DFT results

In₆NAs₅ in Cm, #8, antimony-for-arsenic substitution (site 2 of 3), on 1 of 15 sublattice sites / r2SCAN / unit cell dimension a: 7.248 Å / lattice constant b: 12.63 Å / c-axis length: 7.249 Å / average bond length at the dopant site (4 nearest neighbors): 2.769 Å / ΔV/V (per-atom volumes): 1.256 %
ZnCu₂GeSe₃Te in Cm, #8 / r2SCAN / unit cell dimension a: 8.088 Å / lattice constant b: 8.021 Å / c-axis length: 6.961 Å / ρ_calc: 5.662 g/cm^3 / mean distance to the closest neighbouring atom: 2.429 Å / mean interatomic distance between zinc and its 4 nearest neighbouring atoms: 2.527 Å
ZrHfCa₂Sb₄ in P2/m, #10, arsenic-for-antimony substitution (next to 3 Ca, 1 Hf and 2 Zr), on 1 of 16 sublattice sites / r2SCAN / unit cell dimension a: 7.275 Å / lattice constant b: 4.202 Å / c-axis length: 7.672 Å / average bond length at the dopant site (6 nearest neighbors): 2.932 Å / ΔV/V (per-atom volumes): -1.201 %
Ta2Si in I4/mcm, Pb substituting for Ta, 1 in 16 / r2SCAN / unit cell dimension a: 6.217 Å / c-axis length: 5.051 Å / average bond length at the dopant site (15 nearest neighbors): 3.073 Å / ΔV/V (per-atom volumes): 1.614 %
Nb3WC4 in R-3m, Ta substituting for W, 1 in 4 / r2SCAN / unit cell dimension a: 3.151 Å / c-axis length: 30.87 Å / average bond length at the dopant site (6 nearest neighbors): 2.207 Å / ΔV/V (per-atom volumes): 0.474 %
2H-NbSe2 in P63/mmc, O substituting for Se, 1 in 16 / r²SCAN+D3(BJ) / unit cell dimension a: 3.427 Å / c-axis length: 12.94 Å / average bond length at the dopant site (3 nearest neighbors): 2.061 Å / ΔV/V (per-atom volumes): -1.459 %
Cu2CdGeTe4 in I-42m, Pt substituting for Cd, 1 in 4 / r2SCAN / unit cell dimension a: 6.124 Å / c-axis length: 12.01 Å / average bond length at the dopant site (4 nearest neighbors): 2.614 Å / ΔV/V (per-atom volumes): -1.801 %
NbMn4In in F-43m, Pb substituting for In, 1 in 4 / PBEsol / unit cell dimension a: 6.800 Å / average bond length at the dopant site (16 nearest neighbors): 2.869 Å / ΔV/V (per-atom volumes): 0.767 %
ilmenite TiNiO₃, copper-for-nickel substitution, x_Cu = 12.5% / r2SCAN (remark: not the ground state; doubtful) / unit cell dimension a: 5.026 Å / c-axis length: 13.73 Å / average bond length at the dopant site (6 nearest neighbors): 2.079 Å / ΔV/V (per-atom volumes): 0.124 %
Pb₄S₃Se in Cmmm, #65 / r2SCAN / unit cell dimension a: 8.522 Å / lattice constant b: 24.11 Å / c-axis length: 4.261 Å
Sr2NiCuSb2 in P-6m2, Co substituting for Ni, 1 in 4 / r2SCAN / unit cell dimension a: 4.432 Å / c-axis length: 9.106 Å / average bond length at the dopant site (3 nearest neighbors): 2.568 Å / ΔV/V (per-atom volumes): 0.253 %
AuYO₂ in R3̄m, #166 / r2SCAN / unit cell dimension a: 3.556 Å / c-axis length: 18.08 Å / ρ_calc: 7.999 g/cm^3 / mean distance to the closest neighbouring atom: 2.085 Å / smallest interatomic separation: 2.020 Å
Al₅Ga₂GeSb₈ in C2, #5, middle pair / r2SCAN / unit cell dimension a: 8.758 Å / lattice constant b: 24.68 Å / c-axis length: 8.779 Å / minimum Ge–Ge separation: 6.207 Å
Al₃MnBa in Pm3̄m, #221 / PBEsol / unit cell dimension a: 4.716 Å
Cu₂Pt₇ in P3̄1m, #162, lithium-for-copper substitution, on 1 of 6 sublattice sites / r2SCAN / unit cell dimension a: 4.732 Å / c-axis length: 6.757 Å / average bond length at the dopant site (12 nearest neighbors): 2.708 Å / ΔV/V (per-atom volumes): -0.103 %
CoAuNa₂O₄ in Amm2, #38, chlorine-for-oxygen substitution (5-fold site), on 1 of 16 sublattice sites / HSE06 (remark: not the ground state) / unit cell dimension a: 5.711 Å / lattice constant b: 3.859 Å / c-axis length: 11.13 Å / average bond length at the dopant site (2 nearest neighbors): 2.439 Å / ΔV/V (per-atom volumes): 5.765 %